Simulation summary

| crystal | case | functional | remark | log k (base 10, k in s⁻¹) for the surface reaction from the adsorbed state at 250 °C |
|---|---|---|---|---|
| amorphous SiO2 with 4.1 OH per nm² | reaction O-H* + Hf(NMe2)4 → O-Hf(NMe2)3* + HNMe2 (Hf(NMe2)4 = tetrakis(dimethylamido)hafnium) at a full inhibitor layer of butylphosphonic acid (bound by BuPO3H2 + OH* → PC4H10O3* + H2O; 3.4 per nm²), 1.45 nm² cell, gas at 10 Pa | transition-state theory on ωB97M-V//r²SCAN+rVV10 | not checked against measurements; from a constrained structure, not a true saddle; one patch of a glass that a learned potential made; the slab has a lower form; with estimated vibrations | -32.0 |